We ran LDA on the gallium nitride GaN (space group P6_3/mmc, No. 194) and found that its effective mass of electrons is 0.19 m0. When GaN (phase not stated) is measured, the electron mass is 0.2 m_e (isotropic, conduction band minimum).